Calculated properties

At the rev-vdW-DF2 level, the Ta_Ru defect 0.7 Å below the Ru(10-10) surface shows a Ta height above the topmost atoms of the clean surface of -0.63 Å, a Ta off-centering distance of 0.06 Å, a distance from the tantalum atom to its nearest ruthenium neighbor of 2.67 Å, a QTAIM charge of Ta of 1.15 e and a largest host-lattice atomic displacement u_max of 0.08 Å.